Relaxed structures from a DFT study of Ag at the coincidence interface of Ru(0001) with O-terminated α-quartz SiO2(0001)

They can include metastable forms and reference structures, such as a clean host or a free molecule. Learned potentials proposed many of the starting structures, and made any amorphous part.

A periodic cell (AgO48Ru91Si20), relaxed in r2SCAN with the first 25 atoms held:
160
Lattice="9.4652 2.342 0 -6.7608 7.0261 0 0.3336 -0.0335 25.4261" pbc="T T T"
Si 2.09 1.326 21.896
Si 6.592 3.058 21.914
Si 3.557 6.033 21.892
Si -1.089 5.077 21.99
O 6.552 4.449 22.728
O 3.452 4.636 22.679
O 1.813 2.608 22.83
O -4.709 7.048 22.891
O 6.249 1.89 23.028
O -1.665 6.231 23.013
O 3.222 7.204 22.991
O -0.812 3.856 23.058
Ru -3.401 7.061 24.588
Ru -0.599 7.055 24.646
Ru 7.449 2.318 24.739
Ru -0.624 2.4 24.715
Ru 2.076 2.408 24.726
Ru 4.856 2.367 24.683
Ru -1.95 4.682 24.677
Ru 0.694 4.678 24.705
Ru 3.458 4.68 24.659
Ru 6.185 4.686 24.655
Ru 2.101 7.044 24.679
Ru -5.979 7.071 24.673
Ru 4.692 7.06 24.674
Ru 1.766 0.841 1.288
Ru -2.316 3.187 1.299
Ru 0.404 3.185 1.323
Ru 3.119 3.189 1.302
Ru 5.81 3.211 1.314
Ru 8.526 3.184 1.294
Ru -3.658 5.547 1.262
Ru 1.754 5.528 1.276
Ru 4.464 5.533 1.278
Ru -0.958 5.55 1.283
Ru -2.298 7.868 1.274
Ru 0.402 7.871 1.324
Ru 3.09 7.88 1.308
Ru 0.408 0.091 3.435
Ru -0.949 2.424 3.442
Ru 1.769 2.425 3.427
Ru 4.46 2.424 3.426
Ru 7.174 2.434 3.438
Ru -2.31 4.772 3.413
Ru 0.414 4.773 3.42
Ru 3.113 4.769 3.434
Ru 5.805 4.776 3.431
Ru -3.643 7.109 3.418
Ru -0.949 7.111 3.433
Ru 1.757 7.101 3.429
Ru 4.468 7.108 3.421
Ru 1.771 0.877 5.567
Ru -2.295 3.223 5.561
Ru 0.414 3.221 5.566
Ru 3.119 3.222 5.562
Ru 5.82 3.222 5.582
Ru 8.529 3.219 5.561
Ru -3.644 5.565 5.566
Ru -0.943 5.562 5.561
Ru 1.763 5.56 5.57
Ru 4.469 5.567 5.565
Ru -2.292 7.901 5.563
Ru 0.409 7.903 5.561
Ru 3.119 7.902 5.57
Ru 0.428 0.113 7.701
Ru 1.769 2.448 7.694
Ru -0.933 2.455 7.697
Ru 4.484 2.456 7.7
Ru 7.171 2.456 7.688
Ru -2.281 4.799 7.707
Ru 0.402 4.792 7.696
Ru 3.129 4.802 7.707
Ru 5.821 4.791 7.702
Ru -3.631 7.133 7.705
Ru -0.939 7.135 7.713
Ru 1.762 7.145 7.694
Ru 4.475 7.131 7.699
Ru 1.805 0.887 9.839
Ru -2.283 3.233 9.818
Ru 0.419 3.215 9.826
Ru 8.529 3.247 9.81
Ru 3.13 3.253 9.82
Ru -3.64 5.579 9.843
Ru 1.764 5.589 9.799
Ru -2.267 7.922 9.85
Ru 0.399 7.927 9.823
Ru 3.127 7.908 9.809
Ru 5.836 3.231 9.861
Ru -0.944 5.605 9.877
Ru 4.475 5.577 9.858
Ru 0.372 0.091 11.804
Ru 0.474 4.756 11.816
Ru 1.71 7.149 11.827
Ru -0.915 2.456 11.866
Ru 1.819 2.455 11.855
Ru 4.424 2.494 11.858
Ru 7.255 2.482 11.882
Ru -2.327 4.724 11.877
Ru 3.035 4.83 11.871
Ru 5.866 4.866 11.901
Ru -3.559 7.118 11.881
Ru 4.445 7.21 11.888
Ru -0.922 7.121 12.113
O 8.781 2.202 13.519
O -3.064 3.675 13.637
O 1.638 4.593 13.621
O 0.526 6.95 13.623
O 3.368 2.319 13.685
O -0.823 2.439 13.823
O -2.181 7.09 13.765
O -4.884 5.529 13.853
Ag 4.423 4.279 14.172
Si -0.476 1.072 14.593
Si 0.979 5.724 14.606
Si 4.261 1.372 14.674
Si -3.903 4.592 14.704
O 1.013 1.239 15.187
O 5.549 2.294 15.16
O -0.214 5.07 15.473
O 2.082 6.351 15.612
O -2.846 5.263 15.715
O 4.678 5.934 15.702
O 8.045 2.974 15.823
O 3.463 1.085 16.042
Si 6.628 2.487 16.377
Si 1.912 1.081 16.503
Si -1.47 4.881 16.467
Si 3.29 5.88 16.561
O -1.559 3.363 17.023
O 3.047 4.339 16.976
O -0.04 8.077 17.084
O -5.165 6.696 17.18
O 6.256 3.642 17.459
O 1.631 2.259 17.58
O -1.331 5.874 17.729
O 3.387 6.755 17.895
Si 2.315 3.576 18.213
Si 7.182 4.796 18.158
Si -0.729 7.254 18.29
Si 3.88 8.183 18.468
O 1.228 4.536 18.933
O 6.158 5.677 19.029
O -1.912 8.104 18.958
O -1.134 1.854 19.123
O 2.645 8.854 19.237
O 3.398 3.215 19.329
O -4.297 5.7 19.434
O 0.419 6.977 19.377
Si 1.176 5.727 20.041
Si -0.41 0.796 20.107
Si 4.347 2.147 20.052
Si -3.528 4.469 20.15
O 2.638 6.134 20.563
O 0.978 1.352 20.711
O 5.578 2.975 20.67
O -2.091 4.891 20.751
O 3.551 1.36 21.206
O 8.075 2.762 21.328
O 0.364 5.341 21.375
O 5.058 6.3 21.377

A periodic cell (O48Ru91Si20), relaxed in r2SCAN with the first 25 atoms held:
159
Lattice="9.4652 2.342 0 -6.7608 7.0261 0 0.3336 -0.0335 25.4261" pbc="T T T"
Si 2.09 1.326 21.896
Si 6.592 3.058 21.914
Si 3.557 6.033 21.892
Si -1.089 5.077 21.99
O 6.552 4.449 22.728
O 3.452 4.636 22.679
O 1.813 2.608 22.83
O -4.709 7.048 22.891
O 6.249 1.89 23.028
O -1.665 6.231 23.013
O 3.222 7.204 22.991
O -0.812 3.856 23.058
Ru -3.401 7.061 24.588
Ru -0.599 7.055 24.646
Ru 7.449 2.318 24.739
Ru -0.624 2.4 24.715
Ru 2.076 2.408 24.726
Ru 4.856 2.367 24.683
Ru -1.95 4.682 24.677
Ru 0.694 4.678 24.705
Ru 3.458 4.68 24.659
Ru 6.185 4.686 24.655
Ru 2.101 7.044 24.679
Ru -5.979 7.071 24.673
Ru 4.692 7.06 24.674
Ru 1.766 0.841 1.29
Ru -2.315 3.187 1.302
Ru 0.405 3.185 1.324
Ru 3.119 3.189 1.305
Ru 5.811 3.211 1.316
Ru 8.527 3.184 1.297
Ru -3.658 5.547 1.265
Ru 1.754 5.528 1.279
Ru 4.465 5.534 1.28
Ru -0.957 5.55 1.285
Ru -2.297 7.868 1.277
Ru 0.403 7.872 1.327
Ru 3.091 7.88 1.309
Ru 0.409 0.091 3.44
Ru -0.947 2.424 3.446
Ru 1.77 2.425 3.432
Ru 4.461 2.424 3.429
Ru 7.176 2.433 3.443
Ru -2.308 4.771 3.418
Ru 0.415 4.773 3.425
Ru 3.114 4.769 3.437
Ru 5.807 4.777 3.434
Ru -3.641 7.109 3.424
Ru -0.947 7.111 3.437
Ru 1.759 7.101 3.434
Ru 4.469 7.108 3.427
Ru 1.774 0.877 5.573
Ru -2.292 3.224 5.567
Ru 0.416 3.222 5.573
Ru 3.12 3.222 5.566
Ru 5.823 3.222 5.587
Ru 8.532 3.219 5.567
Ru -3.641 5.565 5.574
Ru -0.94 5.561 5.569
Ru 1.765 5.56 5.577
Ru 4.471 5.568 5.569
Ru -2.289 7.901 5.569
Ru 0.412 7.902 5.568
Ru 3.121 7.903 5.577
Ru 0.434 0.115 7.712
Ru 1.771 2.448 7.703
Ru -0.93 2.457 7.708
Ru 4.485 2.456 7.705
Ru 7.178 2.454 7.695
Ru -2.276 4.798 7.718
Ru 0.406 4.795 7.711
Ru 3.131 4.804 7.712
Ru 5.824 4.793 7.708
Ru -3.629 7.134 7.714
Ru -0.938 7.135 7.724
Ru 1.765 7.142 7.706
Ru 4.479 7.131 7.712
Ru -2.286 3.23 9.838
Ru 0.423 3.218 9.837
Ru 5.848 3.228 9.841
Ru 8.536 3.248 9.821
Ru 3.132 3.256 9.822
Ru 1.776 5.586 9.825
Ru 0.401 7.924 9.836
Ru 3.13 7.911 9.819
Ru 1.809 0.887 9.855
Ru -3.633 5.582 9.857
Ru -0.945 5.607 9.892
Ru 4.478 5.574 9.863
Ru -2.266 7.923 9.857
Ru 0.379 0.089 11.82
Ru 4.441 2.532 11.842
Ru 0.476 4.758 11.833
Ru 1.706 7.158 11.845
Ru -0.901 2.457 11.879
Ru 1.846 2.464 11.88
Ru 7.261 2.486 11.891
Ru -2.331 4.713 11.904
Ru 3.048 4.819 11.901
Ru 5.85 4.845 11.906
Ru -3.542 7.13 11.91
Ru 4.451 7.206 11.89
Ru -0.923 7.131 12.135
O 8.775 2.213 13.525
O 3.433 2.604 13.628
O -3.088 3.569 13.596
O 1.607 4.636 13.602
O 0.507 6.986 13.638
O -2.254 7.288 13.72
O -0.797 2.445 13.826
O -4.939 5.382 13.838
Si -0.462 1.078 14.61
Si 4.264 1.626 14.63
Si 0.966 5.749 14.619
Si -3.955 4.424 14.69
O 5.607 2.424 15.093
O 1.043 1.22 15.163
O -0.244 5.091 15.452
O -2.881 5.192 15.625
O 2.079 6.347 15.615
O 4.66 5.774 15.651
O 8.08 2.996 15.854
O 3.479 1.256 15.991
Si 6.624 2.54 16.352
Si -1.515 4.889 16.428
Si 1.947 1.108 16.486
Si 3.307 5.82 16.523
O -1.56 3.386 17.029
O 2.975 4.323 17.006
O -0.092 8.108 17.033
O -5.047 6.7 17.155
O 6.269 3.654 17.477
O 1.588 2.236 17.595
O -1.402 5.915 17.669
O 3.441 6.757 17.829
Si 2.272 3.552 18.235
Si 7.189 4.811 18.162
Si -0.742 7.265 18.242
Si 3.915 8.183 18.415
O 1.187 4.485 18.993
O 6.16 5.681 19.039
O -1.893 8.101 18.981
O -1.126 1.876 19.132
O 2.669 8.877 19.165
O 3.374 3.188 19.336
O 0.437 6.952 19.293
O -4.305 5.7 19.442
Si 1.167 5.73 20.033
Si -0.407 0.785 20.08
Si 4.344 2.144 20.058
Si -3.532 4.473 20.153
O 2.633 6.134 20.562
O 0.97 1.332 20.724
O 5.553 2.993 20.691
O -2.092 4.887 20.758
O 3.554 1.353 21.218
O 8.061 2.739 21.295
O 0.353 5.404 21.386
O 5.059 6.304 21.388

A periodic cell (AgO48Ru90Si20), relaxed in r2SCAN with the first 25 atoms held:
159
Lattice="9.4652 2.342 0 -6.7608 7.0261 0 0.3336 -0.0335 25.4261" pbc="T T T"
Si 2.09 1.326 21.896
Si 6.592 3.058 21.914
Si 3.557 6.033 21.892
Si -1.089 5.077 21.99
O 6.552 4.449 22.728
O 3.452 4.636 22.679
O 1.813 2.608 22.83
O -4.709 7.048 22.891
O 6.249 1.89 23.028
O -1.665 6.231 23.013
O 3.222 7.204 22.991
O -0.812 3.856 23.058
Ru -3.401 7.061 24.588
Ru -0.599 7.055 24.646
Ru 7.449 2.318 24.739
Ru -0.624 2.4 24.715
Ru 2.076 2.408 24.726
Ru 4.856 2.367 24.683
Ru -1.95 4.682 24.677
Ru 0.694 4.678 24.705
Ru 3.458 4.68 24.659
Ru 6.185 4.686 24.655
Ru 2.101 7.044 24.679
Ru -5.979 7.071 24.673
Ru 4.692 7.06 24.674
Ru 1.763 0.83 1.289
Ru -2.32 3.176 1.298
Ru 0.402 3.172 1.324
Ru 3.116 3.177 1.305
Ru 5.806 3.201 1.312
Ru 8.521 3.174 1.298
Ru -3.662 5.534 1.265
Ru -0.961 5.539 1.287
Ru 1.751 5.516 1.28
Ru 4.462 5.522 1.277
Ru -2.301 7.855 1.276
Ru 0.399 7.86 1.329
Ru 3.087 7.869 1.31
Ru -0.956 2.395 3.442
Ru 1.764 2.397 3.433
Ru 4.453 2.398 3.427
Ru 7.166 2.409 3.442
Ru -2.317 4.742 3.414
Ru 0.407 4.746 3.425
Ru 3.108 4.74 3.433
Ru 5.798 4.748 3.448
Ru -6.359 7.09 3.437
Ru -3.651 7.081 3.432
Ru -0.955 7.084 3.432
Ru 1.753 7.076 3.433
Ru 4.462 7.079 3.424
Ru 1.76 0.83 5.576
Ru -2.305 3.177 5.566
Ru 0.406 3.176 5.567
Ru 3.114 3.179 5.588
Ru 5.806 3.178 5.581
Ru 8.516 3.172 5.582
Ru -3.658 5.518 5.582
Ru -0.95 5.519 5.564
Ru 1.757 5.516 5.572
Ru 4.46 5.52 5.574
Ru -2.304 7.859 5.564
Ru 0.401 7.858 5.564
Ru 3.109 7.861 5.581
Ru -0.956 2.391 7.695
Ru 1.756 2.382 7.702
Ru 4.466 2.385 7.715
Ru 7.156 2.394 7.703
Ru -2.297 4.73 7.695
Ru 0.396 4.731 7.7
Ru 3.126 4.736 7.713
Ru 5.81 4.725 7.734
Ru -6.345 7.084 7.71
Ru -3.65 7.073 7.717
Ru -0.956 7.077 7.702
Ru 1.752 7.083 7.703
Ru 4.47 7.061 7.716
Ru 0.396 3.148 9.8
Ru -2.304 3.166 9.822
Ru 3.123 3.179 9.842
Ru 8.507 3.179 9.822
Ru -0.953 5.532 9.834
Ru 1.774 5.509 9.812
Ru 0.376 7.836 9.827
Ru 3.109 7.837 9.799
Ru 1.795 0.808 9.861
Ru 5.797 3.163 9.891
Ru -3.647 5.515 9.874
Ru 4.464 5.485 9.879
Ru -2.307 7.821 9.854
Ru 1.712 2.4 11.845
Ru 0.446 4.688 11.789
Ru -6.402 7.02 11.807
Ru 1.708 7.063 11.826
Ru -0.898 2.373 11.872
Ru 4.391 2.379 11.914
Ru 7.274 2.353 11.88
Ru -2.285 4.679 11.877
Ru 2.985 4.695 11.926
Ru 4.417 7.144 11.877
Ru -0.871 7.021 11.974
Ru -3.695 6.994 12.056
Ag 5.799 4.683 12.33
O -2.227 7.908 13.461
O 1.438 4.475 13.603
O 0.493 6.913 13.604
O 2.17 9.128 13.605
O 3.911 3.304 13.733
O -2.713 4.035 13.706
O -4.573 5.843 13.683
O -0.826 2.315 13.826
Si -0.306 1.013 14.622
Si 4.497 2.098 14.633
Si 0.946 5.688 14.591
Si -3.736 4.834 14.666
O 1.231 1.279 15.074
O 5.976 2.513 15.119
O 4.739 6.129 15.406
O -0.257 5.182 15.523
O 2.131 6.245 15.519
O -2.848 5.572 15.798
O 3.644 1.646 15.914
O 8.393 2.968 15.995
Si 2.108 1.47 16.413
Si 6.903 2.57 16.446
Si 3.466 6.078 16.398
Si -1.491 5.067 16.54
O -1.62 3.539 17.046
O 0.067 8.143 17.13
O 3.423 4.674 17.184
O 1.665 2.773 17.262
O -4.767 7.24 17.393
O 6.447 3.691 17.517
O 3.55 7.243 17.493
O -1.297 6.011 17.827
Si -2.249 2.6 18.204
Si 2.412 3.883 18.168
Si -0.707 7.413 18.342
Si -5.451 6.162 18.366
O 1.275 4.835 18.819
O 4.836 1.275 18.886
O 6.1 5.764 19.018
O 2.668 9.068 19.062
O -1.089 2.099 19.217
O 3.25 3.265 19.389
O -4.336 5.787 19.48
O 0.351 7.169 19.535
Si -0.418 0.899 20.073
Si 4.289 2.238 20.053
Si 1.154 5.875 20.056
Si -3.565 4.541 20.159
O 2.632 6.226 20.577
O 0.964 1.369 20.741
O 5.51 3.047 20.718
O -2.116 4.925 20.766
O 3.541 1.363 21.182
O 8.039 2.761 21.242
O 0.361 5.324 21.346
O 5.054 6.315 21.387

A periodic cell (AgO48Ru90Si20), relaxed in r2SCAN with the first 25 atoms held:
159
Lattice="9.4652 2.342 0 -6.7608 7.0261 0 0.3336 -0.0335 25.4261" pbc="T T T"
Si 2.09 1.326 21.896
Si 6.592 3.058 21.914
Si 3.557 6.033 21.892
Si -1.089 5.077 21.99
O 6.552 4.449 22.728
O 3.452 4.636 22.679
O 1.813 2.608 22.83
O -4.709 7.048 22.891
O 6.249 1.89 23.028
O -1.665 6.231 23.013
O 3.222 7.204 22.991
O -0.812 3.856 23.058
Ru -3.401 7.061 24.588
Ru -0.599 7.055 24.646
Ru 7.449 2.318 24.739
Ru -0.624 2.4 24.715
Ru 2.076 2.408 24.726
Ru 4.856 2.367 24.683
Ru -1.95 4.682 24.677
Ru 0.694 4.678 24.705
Ru 3.458 4.68 24.659
Ru 6.185 4.686 24.655
Ru 2.101 7.044 24.679
Ru -5.979 7.071 24.673
Ru 4.692 7.06 24.674
Ru 1.758 0.837 1.29
Ru -2.32 3.182 1.298
Ru 0.398 3.179 1.321
Ru 3.113 3.183 1.305
Ru 5.804 3.207 1.317
Ru 8.519 3.181 1.294
Ru -3.665 5.544 1.264
Ru -0.964 5.544 1.287
Ru 1.75 5.523 1.28
Ru 4.458 5.529 1.281
Ru -2.304 7.862 1.278
Ru 0.396 7.866 1.329
Ru 3.084 7.875 1.311
Ru 0.395 0.082 3.433
Ru 1.754 2.41 3.429
Ru 4.448 2.413 3.434
Ru 7.161 2.424 3.442
Ru -2.321 4.759 3.416
Ru 0.399 4.76 3.423
Ru 3.1 4.755 3.437
Ru 5.793 4.764 3.43
Ru -3.658 7.1 3.431
Ru -0.962 7.098 3.435
Ru 1.744 7.091 3.434
Ru 4.455 7.097 3.425
Ru -0.962 2.413 3.463
Ru 1.749 0.858 5.592
Ru -2.316 3.203 5.569
Ru 0.393 3.203 5.577
Ru 3.102 3.201 5.57
Ru 5.797 3.202 5.596
Ru 8.507 3.199 5.572
Ru -3.668 5.549 5.567
Ru -0.961 5.543 5.584
Ru 1.745 5.542 5.571
Ru 4.447 5.548 5.57
Ru -2.313 7.885 5.569
Ru 0.386 7.882 5.567
Ru 3.098 7.884 5.579
Ru 0.401 0.093 7.699
Ru -0.964 2.427 7.717
Ru 1.745 2.422 7.7
Ru 4.454 2.419 7.737
Ru 7.147 2.426 7.7
Ru -2.312 4.77 7.694
Ru 0.383 4.769 7.695
Ru 3.106 4.766 7.718
Ru 5.792 4.761 7.699
Ru -3.66 7.12 7.728
Ru -0.976 7.115 7.723
Ru 1.734 7.116 7.707
Ru 4.447 7.108 7.713
Ru -2.322 3.194 9.816
Ru 0.375 3.188 9.815
Ru 8.501 3.217 9.816
Ru 1.766 5.548 9.808
Ru 4.436 5.547 9.848
Ru -3.672 5.582 9.84
Ru 0.358 7.883 9.84
Ru 3.087 7.888 9.804
Ru 1.772 0.867 9.879
Ru 3.121 3.221 9.851
Ru 5.804 3.195 9.887
Ru -0.975 5.572 9.854
Ru -2.323 7.886 9.903
Ru 0.366 0.038 11.841
Ru -2.362 4.732 11.844
Ru 0.451 4.771 11.798
Ru 1.683 7.101 11.832
Ru 4.421 7.184 11.846
Ru 7.234 2.409 11.906
Ru 1.766 2.461 11.868
Ru 3.039 4.763 11.928
Ru 5.739 4.836 11.908
Ru 4.434 2.561 11.951
Ru -3.736 7.004 12.041
Ru -0.851 7.072 11.996
Ag -0.949 2.467 12.163
O -2.222 7.982 13.372
O -3.065 3.642 13.514
O 8.827 2.327 13.574
O 1.56 4.547 13.561
O 0.503 6.93 13.64
O -4.553 5.747 13.709
O 3.94 3.322 13.808
O -0.8 2.543 14.263
Si -3.705 4.668 14.61
Si 1.088 5.735 14.598
Si -0.311 1.119 14.74
Si 4.536 2.085 14.652
O 1.284 1.173 15.083
O 6.02 2.472 15.136
O -2.516 5.392 15.424
O 2.331 6.379 15.388
O 0.064 5.14 15.68
O 4.889 6.153 15.658
O 3.699 1.534 15.907
O 8.46 2.847 16.079
Si 2.166 1.315 16.417
Si 6.938 2.528 16.474
Si -1.335 4.977 16.457
Si 3.493 6.059 16.454
O -1.533 3.492 17.046
O 3.289 4.587 17.074
O 0.055 8.104 17.146
O -4.71 7.006 17.298
O 1.714 2.556 17.359
O 6.473 3.677 17.518
O -1.381 5.988 17.718
O 3.463 7.1 17.673
Si -2.23 2.597 18.197
Si 2.396 3.784 18.158
Si -0.745 7.341 18.313
Si -5.468 6.094 18.39
O 1.259 4.716 18.842
O 4.82 1.206 18.904
O 6.112 5.797 18.973
O 2.679 9.11 19.036
O -1.11 2.114 19.262
O 3.324 3.28 19.366
O -4.363 5.788 19.536
O 0.323 7.059 19.488
Si 4.309 2.215 20.048
Si 1.155 5.803 20.045
Si -0.418 0.907 20.081
Si -3.563 4.531 20.156
O 2.621 6.2 20.576
O 0.967 1.376 20.743
O 5.535 3.022 20.701
O -2.117 4.919 20.767
O 3.542 1.374 21.189
O 8.049 2.752 21.256
O 0.367 5.298 21.358
O 5.057 6.279 21.375

A periodic cell (O48Ru91Si20), relaxed in r2SCAN with the first 25 atoms held:
159
Lattice="9.4652 2.342 0 -6.7608 7.0261 0 0.3336 -0.0335 25.4261" pbc="T T T"
Si 2.09 1.326 21.896
Si 6.592 3.058 21.914
Si 3.557 6.033 21.892
Si -1.089 5.077 21.99
O 6.552 4.449 22.728
O 3.452 4.636 22.679
O 1.813 2.608 22.83
O -4.709 7.048 22.891
O 6.249 1.89 23.028
O -1.665 6.231 23.013
O 3.222 7.204 22.991
O -0.812 3.856 23.058
Ru -3.401 7.061 24.588
Ru -0.599 7.055 24.646
Ru 7.449 2.318 24.739
Ru -0.624 2.4 24.715
Ru 2.076 2.408 24.726
Ru 4.856 2.367 24.683
Ru -1.95 4.682 24.677
Ru 0.694 4.678 24.705
Ru 3.458 4.68 24.659
Ru 6.185 4.686 24.655
Ru 2.101 7.044 24.679
Ru -5.979 7.071 24.673
Ru 4.692 7.06 24.674
Ru 1.762 0.833 1.29
Ru -2.32 3.179 1.302
Ru 0.4 3.176 1.325
Ru 3.115 3.18 1.306
Ru 5.804 3.202 1.317
Ru 8.521 3.176 1.297
Ru -3.663 5.539 1.265
Ru -0.963 5.541 1.287
Ru 1.751 5.519 1.28
Ru 4.46 5.525 1.28
Ru -2.302 7.858 1.278
Ru 0.398 7.863 1.329
Ru 3.086 7.871 1.311
Ru -0.958 2.403 3.447
Ru 1.76 2.403 3.433
Ru 4.45 2.403 3.434
Ru 7.165 2.413 3.446
Ru 3.103 4.747 3.439
Ru -2.319 4.75 3.421
Ru 0.403 4.753 3.428
Ru 5.795 4.756 3.434
Ru -6.361 7.096 3.438
Ru -3.654 7.089 3.432
Ru -0.958 7.091 3.435
Ru 1.749 7.081 3.436
Ru 4.458 7.087 3.428
Ru 1.756 0.842 5.579
Ru -2.311 3.188 5.569
Ru 0.399 3.188 5.575
Ru 3.106 3.188 5.573
Ru 5.802 3.186 5.585
Ru 8.513 3.183 5.57
Ru -3.663 5.532 5.571
Ru -0.956 5.53 5.572
Ru 1.751 5.526 5.576
Ru 4.453 5.532 5.575
Ru -2.308 7.87 5.571
Ru 0.395 7.868 5.571
Ru 3.103 7.869 5.585
Ru 0.41 0.071 7.711
Ru -0.958 2.406 7.702
Ru 1.751 2.401 7.706
Ru 4.459 2.398 7.729
Ru 7.154 2.408 7.71
Ru -2.301 4.748 7.704
Ru 3.111 4.749 7.721
Ru 5.799 4.739 7.713
Ru 0.388 4.751 7.706
Ru -3.651 7.096 7.723
Ru -0.968 7.098 7.715
Ru 1.744 7.095 7.708
Ru 4.458 7.083 7.717
Ru -2.313 3.172 9.825
Ru 0.382 3.172 9.819
Ru 8.51 3.193 9.823
Ru 1.765 5.526 9.828
Ru 3.103 7.858 9.814
Ru 1.79 0.831 9.871
Ru 3.12 3.198 9.856
Ru 5.799 3.167 9.89
Ru -3.652 5.546 9.856
Ru 4.443 5.514 9.867
Ru -0.965 5.557 9.858
Ru -2.315 7.861 9.9
Ru 0.372 7.864 9.85
Ru 0.427 4.718 11.806
Ru -6.403 7.052 11.821
Ru 1.701 7.094 11.845
Ru -0.938 2.408 11.873
Ru 1.725 2.424 11.855
Ru 7.255 2.425 11.896
Ru 4.437 2.521 11.95
Ru -2.311 4.656 11.864
Ru 3.022 4.726 11.941
Ru 5.82 4.8 11.906
Ru 4.446 7.142 11.857
Ru -0.857 7.05 12.01
Ru -3.722 6.983 12.053
O -2.238 7.968 13.383
O 8.87 2.165 13.593
O -3.038 3.648 13.565
O 1.529 4.517 13.574
O 0.47 6.907 13.649
O -4.556 5.756 13.712
O -0.793 2.398 13.837
O 3.912 3.321 13.788
Si -0.326 1.069 14.616
Si 4.487 2.085 14.645
Si -3.723 4.679 14.622
Si 1.055 5.711 14.596
O 1.222 1.286 15.056
O 5.963 2.476 15.144
O 2.279 6.356 15.415
O -2.568 5.424 15.471
O 0.013 5.089 15.648
O 4.85 6.157 15.65
O 3.639 1.54 15.894
O 8.378 3.012 15.989
Si 2.107 1.337 16.402
Si 6.903 2.579 16.456
Si -1.364 5.004 16.47
Si 3.464 6.046 16.458
O -1.564 3.513 17.047
O 3.278 4.568 17.072
O 0.103 8.156 17.149
O -4.794 6.994 17.227
O 1.683 2.551 17.385
O 6.439 3.703 17.524
O -1.347 6.031 17.712
O 3.438 7.082 17.684
Si -2.247 2.612 18.204
Si 2.382 3.783 18.167
Si -0.712 7.384 18.308
Si -5.491 6.09 18.371
O 1.251 4.729 18.839
O 4.841 1.24 18.888
O 6.101 5.809 18.984
O 2.669 9.117 19.026
O -1.117 2.119 19.253
O 3.31 3.283 19.375
O -4.357 5.809 19.497
O 0.342 7.084 19.488
Si 4.307 2.222 20.047
Si 1.156 5.814 20.044
Si -0.422 0.914 20.077
Si -3.569 4.557 20.154
O 2.624 6.198 20.574
O 0.963 1.377 20.743
O 5.527 3.032 20.708
O -2.119 4.938 20.764
O 3.539 1.365 21.176
O 8.044 2.753 21.247
O 0.363 5.305 21.351
O 5.052 6.31 21.373
